DFT results

| formula | space group | system | functional | remark | result |
|---|---|---|---|---|---|
| SrYBS4 | P21/m | - | DFT (r2SCAN) | - | a 6.157 angstrom; b lattice parameter 6.297 angstrom; cell length c 7.954 angstrom |
| ruthenium indium oxide (RuInO4) | P2/c | (001)-oriented surface, thickness t = 10.4 Å | hybrid DFT (HSE06) | not the ground state | average nearest-neighbour interatomic distance 1.903 angstrom; film thickness t from the outermost nuclear positions 9.358 angstrom; closest atom–atom distance 1.772 angstrom |
| hafnium zirconium niobium nitride (Hf2ZrNbN4) | P-6m2 | - | PET-MAD-S 1.6 (machine-learned potential) | - | C44 156.9 GPa; Poisson's ratio (Voigt–Reuss–Hill average) 0.193; vL (polycrystal) 6.565 km s⁻¹; transverse sound velocity vt of the polycrystalline aggregate 4.048 km s⁻¹; θD from elastic constants 590.6 K |
| RhPdZnAl intermetallic | P4mm | (110)-oriented surface, thickness t = 4.3 Å | DFT (PBEsol) | - | mean density of states in a window of roughly ±0.2 eV centred on EF 0.411 states/eV per atom |
| CuRhSiS4 | Imma | neutral Rh vacancy, 56-atom cell | hybrid DFT (HSE06) | - | theoretical largest spacing between adjacent energy levels near the Fermi level 1.371 eV; theoretical energy of the lowest unoccupied state relative to the highest occupied state 0.000 eV |
| titanium sulfide (Ti2S3) | R-3 | - | hybrid DFT (HSE06) | - | mean density of states in a window of roughly ±0.4 eV centred on EF 0.368 states/eV per atom |
| Ca | - | film, in (0001) orientation,, slab thickness of about 13 Å | DFT (LDA) | - | mean density of states in a window of roughly ±0.2 eV centred on EF 1.532 states/eV per atom |
| Ag2 B1 S4 Sb1 | Pmn2_1 | - | PBE0-1/3 | - | theoretical largest spacing between adjacent energy levels near the Fermi level 3.045 eV; theoretical energy of the lowest unoccupied state relative to the highest occupied state 3.045 eV |
| vanadium manganese bromide (V2MnBr6) | C2/m | neutral Mn on the vanadium site, calculated in a cell of 27 atoms | r2SCAN+rVV10 | not the ground state | theoretical largest spacing between adjacent energy levels near the Fermi level 1.599 eV; theoretical energy of the lowest unoccupied state relative to the highest occupied state 1.599 eV |
| Ag4 S5 Te1 | I4/m | - | LAK | - | E_form -0.08 eV/atom |
| Ba2Ag intermetallic | P31m | neutral Ag vacancy (site 1 of 2), calculated in a cell of 27 atoms | DFT (PBEsol) | - | mean outward relaxation of the nearest neighbours around the defect 0.007 angstrom; maximum atomic displacement in the host lattice 0.181 angstrom |
| V9Se8 | P1 | Bi substituting for Se (site 2 of 8), 1 in 16 | r2SCAN+SOC | doubtful: it includes the strain energy of another functional's geometry | ΔE_sub 2.49 eV |